First-principles data

| Compound | Space group | Case | Functional | Remark | TO phonon at Γ [cm⁻¹] | experimental value |
|---|---|---|---|---|---|---|
| rock salt EuS | - | - | vdW-DF3-opt2 | - | 216 | zone-centre TO phonon 178.4 cm⁻¹ (cubic, IR measurement) |
| rock-salt RbI | Fm-3m | - | PET-OMat, harmonic, on a structure that the potential relaxed and DFT didn't | - | 64.3 | zone-centre TO phonon 74.32 cm⁻¹ |
| cubic SrTiO3 | Pm-3m | - | vdW-DF3-opt2 | the highest polar mode's | 533 | - |
| orthorhombic YFeO3 | Pnma | - | HSEsol | the highest polar mode's | 567 | - |
| gamma-CuI | F-43m | - | HSE06 | - | 122 | zone-centre TO phonon 126 cm⁻¹ (zincblende, k = 0) |
| rock-salt AgBr | Fm-3m | - | GGA-PBE | - | 67.6 | zone-centre TO phonon 79.6 cm⁻¹ (single crystal, 298 K) |
| tetragonal SrWO4 | - | - | r²SCAN+D3 | the highest polar mode's | 811 | - |
| zinc blende GaP | F-43m | - | optB86b-vdW | - | 350 | zone-centre TO phonon 367 cm⁻¹ (300 K) |
| w-AlN | - | - | LDA | the highest polar mode's | 678 | zone-centre TO phonon 667 cm⁻¹ (wurtzite, E1, Raman scattering) |
| 3C-SiC | F-43m | - | B3LYP | - | 793 | zone-centre TO phonon 795 cm⁻¹ (cubic, CVD material with residual strain, Raman spectroscopy) |
| rock-salt SrSe | Fm-3m | - | BEEF-vdW | - | 124 | zone-centre TO phonon 141 cm⁻¹ |
| zero-dimensional perovskite Cs4PbBr6 | R-3c | - | RPBE | the highest polar mode's | 87.5 | - |
| rock salt NaCl | - | - | revPBE | - | 131 | zone-centre TO phonon 164 cm⁻¹ (approximate, single infrared absorption band) |
| rock-salt SnTe | Fm-3m | - | BEEF-vdW | negative for an imaginary frequency, so the structure is unstable in this method | -58.3 | zone-centre TO phonon 3.2 meV, or 25.8 cm⁻¹ (rock salt, 4 K) |
| rock-salt YbS | Fm-3m | - | OFR2 | - | 237 | zone-centre TO phonon 199 cm⁻¹ (IR) |
| c-BN | - | - | AM05 | - | 1049 | zone-centre TO phonon 1054.7 cm⁻¹ (cubic, zinc blende, 298 K, Raman scattering) |
| Bi2Mo2O9 | P21/c | - | r²SCAN+D4 | the highest polar mode's | 923 | - |
| NaCl-type TmTe | - | 4f electrons in the valence | LDA | - | 139 | zone-centre TO phonon 115 cm⁻¹ (IR reflectivity) |
| nantokite (CuCl) | - | - | vdW-DF3-opt2 | - | 152 | zone-centre TO phonon 165 cm⁻¹ (γ) |
| rock salt NbC | Fm-3m | - | PET-MAD, harmonic, on a structure that the potential relaxed and DFT didn't | - | 411 | zone-centre TO phonon 17 THz, or 567 cm⁻¹ (zone-centre optical mode, TO and LO not distinguished) |
| rock salt CoO | - | - | GGA-PBEsol | the mean of the levels into which its lower symmetry splits it | 361 | zone-centre TO phonon 349 cm⁻¹ (infrared) |
| PbFCl-type BiOBr | - | - | LDA | the highest polar mode's | 461 | - |
| scheelite-type BaWO4 | I41/a | - | revPBE+D3 | the highest polar mode's | 788 | - |
| tetragonal BiOI | P4/nmm | - | HSE06+D3 | the highest polar mode's | 462 | - |